DFT results

According to r2SCAN on HSE06 geometries, Mg on B's site in BN (F-43m) (charge 0, spin 1/2, about C3v symmetry, nucleus: B with 4 N at 1.53 to 1.57 Å, 1.53 Å from the atom with the most spin, mean of 3 alike) has a boron-11 quadrupole coupling constant (QCC) of 0.33 MHz and a ∫(ρ↑ − ρ↓) dV over the atom's Voronoi cell of -0.004 electrons.